the aqueous-phase deprotonation [Au(C₆H₅N₃)(H₂O)₃]³⁺ → [Au(C₆H₅N₃)(OH)(H₂O)₂]²⁺ + H⁺ (ligand, in any protonation state: benzotriazole) was studied in ωB97M-V/C-PCM//B3LYP-D4 with no outer waters and a literature proton hydration energy (remark: the same calculation in ωB97M-V/SMD missed its lab check), where its pKa at 25 °C equals -31.0.
gas-phase e⁻ + WOCl₄(OC4H8) → WOCl₄ + [OC4H8]⁺ + 2 e⁻ (thf: tetrahydrofuran) was studied in r²SCAN-D4//ωB97X-D3(BJ) (remark: not checked against measurements), where its thermochemical threshold energy at 0 K equals 9.75 eV.